At the r2SCAN molecular dynamics level, the recoil ejection of SH from the surface of H-modified monolayer MoS2 (1.4 H/nm²) (one run with SH recoiling as a unit at an initial 3.371 eV along the outward normal, bound to the surface by 3 S–Mo bonds, its S starting 1.06 Å below the uppermost atom, 1.40 nm² supercell at 0 K) shows a mag. moment on the SH (atomic spheres, 13.64 fs) of 0.00 μ_B, a mag. moment on the SH (atomic spheres, 26.84 fs) of 0.00 μ_B, a mag. moment on the SH (atomic spheres, 46.64 fs) of 0.00 μ_B, a mag. moment on the SH (atomic spheres, 71.46 fs) of 0.30 μ_B and a mag. moment on the SH (atomic spheres, 106.66 fs) of 0.44 μ_B.